formula, symmetry, system, method, electron work function [eV]
Sr2Ir, Fm-3m, (110) facet, r2SCAN, 2.48
Ti3Sn, Cmcm, (221) facet, r2SCAN, 4.03
Nb6AlSn, Pm-3, (221) facet, PBEsol, 3.96
Sc3C4, P4/m, (110) facet, r2SCAN, 3.20